{"formula": "NbNiCo4", "sg": "F-43m", "xc": "DFT-r2SCAN", "remark": "doubtful", "volume [Å³/atom]": 12.0}
{"formula": "In2SeBr2Cl2", "sg": "Fmmm", "xc": "DFT-HSE06", "volume [Å³/atom]": 34.2}
{"formula": "Sc2Te", "sg": "I4/mmm", "xc": "DFT (LDA)", "volume [Å³/atom]": 21.2}
{"formula": "HfAgCu", "sg": "I4mm", "xc": "DFT-r2SCAN", "volume [Å³/atom]": 16.6}